Calculations on orthorhombic Na2TbWO4(PO4) (Ibca) with r2SCAN yield a volume of 14.5 A^3/atom. Calculations on Zr12ZnAl3 (P4/mmm) with r2SCAN yield an interband ε2 at 3 eV of 15 and an interband ε2 at 5 eV of 6.1. Calculations on Ba6P2NF3 (C2/m) with r²SCAN+rVV10 yield a modulus of elasticity in shear of 14.1 GPa, a Young's modulus of 35.7 GPa, a Poisson's ratio (μ) of 0.26, a ρ of 4.77 g/cm^3, a bulk modulus −V(∂P/∂V) of 18.1 GPa and an elastic anisotropy index Aᵁ of 2.3. Calculations on orthorhombic CuInNpSe3 (Cmcm) with r²SCAN+rVV10 yield an EFG Vzz (Cu) of 0.42 ×10²¹ V/m², an asymmetry parameter of the electric field gradient at Cu of 0.20, a magnitude of CQ(Cu) of 2.25 MHz, a frequency of the uppermost Cu NQR line of 1.13 MHz, an EFG Vzz (In) of 1.61 ×10²¹ V/m² and an asymmetry parameter of the electric field gradient at In of 0.57. With r²SCAN+rVV10, we obtain for monoclinic C17H18O5 (C2) an average electron effective mass of 40.00 m_e. Calculations on orthorhombic YScSi2 (Amm2) with r2SCAN yield an interband ε2 at 0.5 eV of 10, an interband ε2 at 0.75 eV of 27, an interband ε2 at 1 eV of 21, an interband ε2 at 1.25 eV of 15, an interband ε2 at 1.5 eV of 12 and an interband ε2 at 2 eV of 13. With r2SCAN, we obtain for ScCoCu (Imma) an interband ε2 at 0.5 eV of 74, an interband ε2 at 0.75 eV of 48, an interband ε2 at 1 eV of 39, an interband ε2 at 1.25 eV of 31, an interband ε2 at 1.5 eV of 30 and an interband ε2 at 2 eV of 22. Calculations on La8AsP3S4 (R-3m) with r²SCAN+rVV10 yield a CIE 1976 lightness of 54, an a* of -10, a CIELAB yellow-blue coordinate b* of -10 and a metric chroma C*ab of 14. Calculations on trigonal Ga9As8N (P31m) with HSE06 yield a calculated band gap of 0.35 eV. Calculations on K2ZnPb (Cmcm) with r2SCAN yield a density-of-states mass of conduction electrons of 0.85 m_e, a 300 K effective density of conduction-band states NC of 2e+19 cm⁻³, a spacing of the two lowest CBs of 0.15 eV, a hole effective mass mh* of 0.82 m_e, a hole DOS mass mdh of 0.91 m_e and an effective DOS Nv (T = 300 K) of 2.2e+19 cm⁻³. With r2SCAN, we obtain for orthorhombic MgIn8Ga2 (Cmmm) an occupation n_5s per In atom of 1.3, an In 5s-band center vs. EF (occupied states) of -4.76 eV, an occupation n_5p per In atom of 1.8, an In 5p-band center vs. EF (occupied states) of -3.43 eV, an occupation n_4s per Ga atom of 1.3 and a Ga 4s-band center vs. EF (occupied states) of -5.47 eV. With r2SCAN, we obtain for Na2LaYF8 (I-4m2) a hole effective mass in the ab plane of 4.5 m_e and a c-axis hole mass mh,c of 2.7 m_e.